Mn<sub>2</sub>FeRhSi in P2<sub>1</sub> / r2SCAN / net magnetic moment 1.30 μB/atom
Ac4Ni5Hf4Sn3Sb2F10 in P3m1 / HSE06 / net magnetic moment 0.00 μB/atom
FeScAlCrTe6 in Cm / r2SCAN+rVV10 / net magnetic moment 0.30 μB/atom
BiFeO<sub>3</sub> in R-3 / HSE06 / net magnetic moment 0.00 μB/atom; vs experiment: BiFeO3 (perovskite): saturation moment per atom 0.01 μB (in a saturating field, 5 K, weak ferromagnetism of canted antiferromagnet, epitaxial film, SQUID magnetometry)
Li<sub>2</sub>AlMoO<sub>4</sub> in R-3m / r2SCAN+U (remark: the magnetic order is undecided) / net magnetic moment 0.04 μB/atom
Mn<sub>2</sub>ScWO<sub>6</sub> in P1 / r2SCAN+U / net magnetic moment 0.00 μB/atom
CaSc5V3 in P63/mcm / r2SCAN / net magnetic moment 0.00 μB/atom
Ba<sub>2</sub>AgAu<sub>6</sub> in P2/m / r2SCAN / net magnetic moment 0.00 μB/atom